Formula; Space group; Method; Enthalpy of formation [eV atom⁻¹]
ordered In₀.₂Ga₀.₈P₀.₆As₀.₄; R3m; DFT (PBEsol); -0.32
CuAlSnTe4; I-4; r2SCAN meta-GGA; -0.32